## cubic lanthanum oxide, lithium at an interstitial site
HSE06 results
remark: a lower state may be missing; this method missed its lab check
highest stable charge: 1 e
lowest stable charge: 0.00 e

## gaseous NbCl5(AsH3)
PBE0-D3(BJ) results
shortest Nb-Cl distance (centre to ligand): 2.260 Å
longest Nb-Cl distance (centre to ligand): 2.329 Å
Nb-As distance (centre to ligand): 2.823 Å
intrinsic atomic orbital charge on the central Nb: 1.22 e
Bader charge on the central Nb: 2.42 e

## one Pb atom on unsupported monolayer h-BN with one missing N atom, at the transition state for crossing the sheet
r²SCAN+rVV10 results
height above the sheet's mid-plane: 0.26 Å
Bader charge of Pb: 0.47 e
Hirshfeld moment of Pb: 0.22 μB
net spin moment: 1 μB
shortest Pb-B distance: 2.10 Å
shortest Pb-N distance: 2.12 Å

## alpha-quartz silica (space group P3221, trigonal), defect pair of hafnium substituting for silicon and an oxygen vacancy defect, charge +1, spin 1/2, about C1 symmetry, nucleus: O with 2 Si at 1.60 to 1.62 Å, 3.84 Å from the atom with the most spin
PBEsol on HSE06 geometries results
remark: this charge is never the stable one
isotropic ¹⁷O hyperfine coupling a: -3.34 MHz
axial ¹⁷O hyperfine coupling b (A∥ = a + 2b): -0.92 MHz
quadrupole coupling eQVzz/h of ¹⁷O: -5.10 MHz
net spin on the atom (in its Voronoi cell): 0.005 electrons

## clean (100) surface of TiN, reaction Mo(C6H6)2 → C12H11Mo* + H* (by C-H scission, on the surface's metal atoms) at a full inhibitor layer of acetic acid (bound by AcOH → C2H3O2* + ½ H2; 5.6 per nm²), surface cell area 1.78 nm², p = 10 Pa
transition-state theory on optB88-vdW//r²SCAN+rVV10 results
remark: not checked against measurements; a structure isn't fully relaxed; from a constrained structure, not a true saddle; the final products' energy is unknown; with estimated vibrations
log10 of the net rate per site in s⁻¹, ignoring competing reactions (150 °C): -45.5
log10 of the net rate per site in s⁻¹, ignoring competing reactions (250 °C): -36.8
log10 of the net rate per site in s⁻¹, ignoring competing reactions (350 °C): -30.8

## gas-phase dissociation BH(NMe3)⁺ → BH + NMe3⁺
ωB97M-V//ωB97X-D3(BJ) results
remark: not checked against measurements
dissociation energy at 0 K: 3.07 eV

## amorphous In-Ga-Zn-O (In:Ga:Zn = 1:2:1), O atom (bonded to 2 In and 1 Ga; 2.49 Å from the defect) at an O vacancy holding one H (charge -1; as H on metal; the missing O was bonded to 1 In and 2 Ga; nearest metals Ga at 1.9 Å, In at 2.5 Å, Ga at 2.7 Å, In at 3.0 Å and In at 3.6 Å)
r2SCAN results
remark: such values missed their lab check; a learned potential made the glass; metals trap two of the electrons, and in HSE06 such forms are almost never as stable as charge +1; includes a lasting rearrangement of the glass
quadrupole coupling C_Q of ¹⁷O: 6.65 MHz
field-gradient asymmetry η: 0.28

## ReO3Me adsorbed on bare Cu(111), molecular adsorbate, areal density 1.14 nm⁻²
vdW-DF2 results
remark: the same calculation in r2SCAN+rVV10 missed its lab check
adsorption energy (negative if bound): -0.17 eV

## β-silicon nitride, defect pair of hydrogen at an interstitial site and oxygen at an interstitial site, charge +1, atom: Si with 4 N at 1.69 to 1.89 Å, 2.4 Å from the defect
HSE06 ΔSCF on r²SCAN geometries results
remark: such values missed their lab check; the frozen core may make Si's shifts 10 to 20% too large
core-level Si 2p binding-energy shift (relative to the perfect crystal): 1.07 eV

## atomic F adsorbed on fluorinated monoclinic HfO2(001), with 7.6 bridging F per nm², adsorbate surface density 0.95 × 10¹⁸ m⁻²
r²SCAN+rVV10 results
remark: one of several forms of this termination; the surface is metastable, as it has a lower form
net Bader charge on the adsorbate: -0.67 e
vacuum level shift on adsorption: 0.37 eV
magnitude of the adsorbate's Hirshfeld spin moment: 0.07 μB

## zinc-blende AlAs (space group F-43m), Cu on Al's site, in the growth that favours it most, with chemical potentials relative to the elements of 0 eV for Cu and -1.24 eV for Al
r²SCAN with HSE06 band edges + a polaron self-interaction correction results
remark: not checked against measurements
formation energy with Fermi level at valence band top (charge -1): 2.11 eV
formation energy with Fermi level in mid gap: 1.07 eV

## the reaction Al(C2H5)(MeCp)* → Al(MeCp)* + C2H5* on Al/Sc-terminated Al3Sc(111)
RPBE//rev-vdW-DF2 results
remark: this method puts whole depositions too far uphill
reaction energy (each species adsorbed separately): -0.41 eV

## gaseous CoCl2Br, name: bromodichlorocobalt
B2GP-PLYP-D3(BJ)//ωB97X-D3(BJ) results
remark: not checked against measurements; not a one-electron transition, so may not be a spectrum's first strong band
vertical electron affinity: 4.12 eV
anion vertical detachment energy: 4.89 eV

## amorphous In-Ga-Zn-O (In:Ga:Zn = 3:1:2), O atom (of a hydroxyl; neighbours In at 2.11 Å (which has 5 O), In at 2.14 Å (6 O); H at 0.988 Å; 0.99 Å from the defect) at interstitial H (charge +1; as a hydroxyl; nearest metals In at 2.4 Å, In at 2.6 Å, In at 2.8 Å, In at 2.9 Å and In at 3.4 Å)
LAK on r²SCAN geometries results
remark: such values missed their lab check; a learned potential made the glass; the sign means little, as η is near 1
quadrupole coupling C_Q of ¹⁷O: -4.68 MHz
field-gradient asymmetry η: 0.67

## InGaZnO4 quenched into the amorphous state at 270 K ps⁻¹, In atom (bonded to 5 O and 1 H; to 5 O without the defect; 2.34 Å from the defect) at interstitial H (charge -1; as H on metal; nearest metals Ga at 1.7 Å, In at 2.3 Å, Ga at 2.5 Å, Ga at 2.6 Å and Zn at 3.1 Å)
HSE06 on r²SCAN geometries results
remark: such values missed their lab check, which had only other elements; a learned potential made the glass; usually not the lowest form at this charge
quadrupole coupling C_Q of ¹¹⁵In: -122 MHz

## Re grown pseudomorphically on Pt(100)
RPBE results
remark: the same calculation in r2SCAN+rVV10 missed its lab check on wetting
energy per atom to add monolayer 1 from the unstrained bulk metal (negative if it wets): 1.02 eV
energy per atom to add monolayer 2 from the unstrained bulk metal: -0.28 eV
energy per atom to add monolayer 3 from the unstrained bulk metal: 0.05 eV
change in surface energy from the first monolayer, against the bulk metal: 2.05 J/m²
binding energy per atom of the first monolayer against free atoms (positive if bound): 6.03 eV
energy per atom to bury the first monolayer under the substrate's top layer: -1.56 eV

## Ge (Fd-3m) with N on 3.12% of the Ge sites (1.4×10²¹ cm⁻³), periodic array of neutral dopants, at the undoped r2SCAN lattice, no spin-orbit coupling, conduction band edge taken at L
TASK on r²SCAN geometries results
remark: not checked against measurements
shift of the valence band edge on doping (aligned at the host's cores): -0.159 eV
spectral weight kept by the valence band edge: 86 %
share of the valence band edge on N: 3.5 %

## extra aluminum atom in a low-density model of amorphous SiO2, charge: 0, configurational average over supercells
r2SCAN results
remark: the glass is a bond-switching model
Bader charge of Al (at the start of migration): 2.59 e
net spin moment (at the start of migration): 1 μB
distance from Al to its nearest atom (at the start of migration): 1.69 Å
strain energy of the glass (at the start of migration): 11.66 eV

## amorphous-phase GeS2, one Ar atom, most favorable site in one cell, center to nearest glass atom 3.35 Å before insertion, shortest contact after insertion 3.40 Å for Ar–S
PBE0-D3(BJ) on r²SCAN+rVV10 geometries results
remark: not checked against measurements; a learned potential made the glass
solution energy (from the free gas, negative if bound): -0.18 eV

## zinc-blende BP (space group F-43m), interstitial Al
r²SCAN with HSE06 band edges results
remark: a lower state may be missing; may be too deep; a charge may not be stable; only probably shallow
transition level above valence band (+1/0): 1.68 eV
transition level below conduction band (+1/0): 0.28 eV

## step MoO2Cl2* + H* → MoO2Cl* + HCl* on Mo(110) with a preadsorbed H coverage of 5.3 nm⁻², surface cell area 1.12 nm²
harmonic transition-state theory on r²SCAN+rVV10//rev-vdW-DF2 results
remark: the same calculation in rev-vdW-DF2 missed its lab check on clean surfaces' barriers; it may split as it lands; only an estimate, as no saddle converged; may be too fast, as any rise to the separated fragments isn't counted
log10 of the forward rate constant in s⁻¹ (200 °C, per site at unit coverages): -18.0
log10 of the forward rate constant in s⁻¹ (300 °C, per site at unit coverages): -12.2
log10 of the forward rate constant in s⁻¹ (400 °C, per site at unit coverages): -8.1

## clean Si(001)-2×1, band of the bend of SiH bonded to three Si (2 modes per cell) at the reacting site after the step SiH3CH3(g) → SiH2CH3* + H* (at the two atoms of one dimer (bare Si and bare Si)), 2.4 nm² cell
r²SCAN+rVV10 results
remark: not checked against measurements; this method's intensities are noisy on Si and Ge, and weak ones by twofold or more; the product may have lower forms
infrared intensity (per cell, field normal to the surface): 0.9 km/mol

## the gas-phase dissociation Sn(nBu)Cl2⁺ → SnCl2⁺ + nBu
ωB97M-V//ωB97X-D3(BJ) results
remark: not checked against measurements
dissociation energy at 0 K: 3.58 eV

## single interstitial In atom in a-Al3O3N, charge: +1, configurational average over supercells
r2SCAN results
remark: a learned potential made the glass
Bader charge of In (at the transition state of migration): 0.66 e
net spin moment (at the transition state of migration): 0 μB
distance from In to its nearest atom (at the transition state of migration): 2.13 Å
strain energy of the glass (at the transition state of migration): 4.80 eV

## amorphous In-Ga-Zn-O (In:Ga:Zn = 1:1:2), In atom (neighbours O at 2.06, 2.22, 2.26, 2.33, 2.52 and 2.55 Å; nearest metal Zn at 2.77 Å; 2.78 Å from the defect) with the most spin in its sphere at an O vacancy (charge +1; the missing O was bonded to 2 In and 2 Zn; nearest metals Zn at 1.7 Å, In at 2.3 Å, In at 2.8 Å, Zn at 3.1 Å and Ga at 3.1 Å)
LAK on r²SCAN geometries results
remark: not checked against measurements; a learned potential made the glass; it may ionize in a larger cell; the isotropic part lacks core polarization; this form is never the stable one in HSE06
isotropic ¹¹⁵In hyperfine coupling: 2458 MHz
principal ¹¹⁵In hyperfine value (smallest in size): 2405 MHz
principal ¹¹⁵In hyperfine value (middle in size): 2411 MHz
principal ¹¹⁵In hyperfine value (largest in size): 2560 MHz

## amorphous In-Ga-Zn-O (In:Ga:Zn = 5:1:3), Zn atom (neighbours O at 1.90, 1.94, 1.99 and 2.02 Å; nearest metal Zn at 2.95 Å; 2.53 Å from the defect) at interstitial H (charge +1; as a hydroxyl; nearest metals Ga at 2.4 Å, Zn at 2.5 Å, Zn at 2.6 Å, Zn at 3.1 Å and Ga at 3.2 Å)
HSE06 on r²SCAN geometries results
remark: such values missed their lab check; a learned potential made the glass; includes a lasting rearrangement of the glass; the sign means little, as η is near 1
quadrupole coupling C_Q of ⁶⁷Zn: -19.4 MHz
field-gradient asymmetry η: 0.93

## RuAl(110) (CsCl-type) / TiN(111) (rock-salt, 7 atomic layers, N-terminated) / RuAl(110) (CsCl-type) stack, bottom-to-top order, 6:10:6 commensurate interface supercell (surface cells per layer), max. strain 1.6%, layer-to-layer twist of close-packed rows 19°, then 19°
PBEsol + Landauer transport results
remark: the same calculation in r2SCAN missed its lab check on sharp joins of pure metals; an idealized interface
specific resistance: 2.34 fΩ m²
mean electron reflection probability: 76.2 %
Landauer conductance per area: 0.3250 ×10¹⁵ S/m²

## O2 on hydroxylated wurtzite ZnO(0001) (5.6 bridging OH/nm²), molecular adsorbate, areal density 0.92 nm⁻²
RPBE-D3//r²SCAN+rVV10 results
remark: not checked against measurements; the slab has an unscreened polarization field
adsorption energy (negative if bound): -0.16 eV

## gas-phase electron-impact dissociative ionization SiCl2(AsH3) + e⁻ → AsH3⁺ + SiCl2 + 2e⁻
CCSD(T)//ωB97X-D3(BJ) results
remark: not checked against measurements
thermochemical threshold energy at 0 K: 9.82 eV

## In2O3 with an amorphous structure, O atom (bonded to 3 In; 2.97 Å from the defect) at an O vacancy (charge +2; the missing O was bonded to 4 In; nearest metals In at 2.0 Å, In at 2.4 Å, In at 2.5 Å, In at 2.7 Å and In at 3.2 Å)
r2SCAN results
remark: not checked against measurements; a learned potential made the glass; includes a lasting rearrangement of the glass; without the cell's charged background, about 0.2 eV higher per unit of positive charge; with the core hole its sign may differ
initial-state O 1s binding-energy shift (relative to its element's mean in the defect-free film): -0.19 eV
initial-state O 1s binding-energy shift (relative to the same atom without the defect): -0.33 eV

## Mo3Si (trimolybdenum silicide) (space group Pm-3n, cubic), (210)-oriented surface, outer planes as cut: Mo/Mo4Si/Mo/Si at depths of 0.0/0.5/1.1/1.6 Å
RPBE//rev-vdW-DF2 results
remark: not checked against measurements
work function: 4.18 eV

## gas-phase reaction Sb(nPr)3 → Sb(nPr)2 + nPr
r²SCAN-D4//PBE0-D3(BJ) results
bond dissociation enthalpy at 298 K: 213.3 kJ/mol